Simulation summary

tetragonal Li2CaNb2O7 [No. 139] / HSE06 / calculated Eg (direct): 3.498 eV